r2SCAN meta-GGA predicts that CaBiVO5 (space group No. 61) has a hole effective mass along [100] of 4.8 m₀, a m_h* (∥ b) of 7.1 m₀ and a c-axis hole mass m_h,c of 11 m₀.
r2SCAN meta-GGA predicts that Ca5V3O13 (space group No. 176) has an in-plane (ab) hole effective mass of 12 m₀ and a c-axis hole mass m_h,c of 7.8 m₀.
r2SCAN meta-GGA predicts that Na5AgP2 (space group No. 194) has an in-plane (ab) hole effective mass of 1.8 m₀ and a c-axis hole mass m_h,c of 1.9 m₀.
r2SCAN+rVV10 gives Cs4TeS (space group P4/mmm) an in-plane (ab) hole effective mass of 2.5 m₀ and a c-axis hole mass m_h,c of 3.9 m₀.
r2SCAN meta-GGA gives FrClF4 (space group No. 71) a hole effective mass along [100] of 6.8 m₀, a m_h* (∥ b) of 11 m₀ and a c-axis hole mass m_h,c of 16 m₀.
r2SCAN meta-GGA predicts that Rb2SrOs2O7 (space group No. 139) has an in-plane (ab) hole effective mass of 2.1 m₀.
r2SCAN meta-GGA predicts that Cs3Pt2O4 (space group No. 63) has a c-axis hole mass m_h,c of 3.2 m₀, a m_h* (∥ b) of 14 m₀ and a hole effective mass along [100] of 14 m₀.
r2SCAN meta-GGA predicts that K2B4O5(OH)4·H2O (space group No. 2) has an effective hole mass 7° away from the [011] direction of 24 m₀ and a hole effective mass at 20° from the a axis of 36 m₀.
r2SCAN meta-GGA predicts that La2BiInO7 (space group No. 74) has a hole effective mass along [100] of 0.70 m₀, a m_h* (∥ b) of 1.9 m₀ and a c-axis hole mass m_h,c of 3.6 m₀.
r2SCAN meta-GGA gives AgPdSbS3 (space group No. 19) a c-axis hole mass m_h,c of 1.1 m₀, a hole effective mass along [100] of 1.1 m₀ and a m_h* (∥ b) of 1.8 m₀.
r2SCAN meta-GGA gives KRhGeO4 (space group No. 74) a m_h* (∥ b) of 1.9 m₀ and a hole effective mass along [100] of 14 m₀.
r2SCAN+U gives Mn2OF3 (space group No. 63) a m_h* (∥ b) of 1.0 m₀, a c-axis hole mass m_h,c of 4.0 m₀ and a hole effective mass along [100] of 7.4 m₀.